Computed values

Within r2SCAN+rVV10, a gain peak (mostly the antisymmetric Si-O stretch of O bonded to two Si) in the infrared difference spectrum (after less before, reacting groups only, field normal to the surface, 20 cm-1 line width) of the step O-SiMe3* + SiH(NMe2)3 → O-SiH(NMe2)2* + SiMe3(NMe2) (earlier: SiMe3(NMe2) binds at O-H and loses NMe2 as HNMe2) on α-cristobalite SiO2(101) with 4.9 single silanols per nm² (1.6 nm² cell) (remark: such values missed their lab check in r2SCAN+rVV10; the product may have lower forms) is found to have a harm. freq. of 1111 cm-1.